DFT results

1. TiVO4 [Cmmm]: HSE06 energy of formation -2.9 eV/atom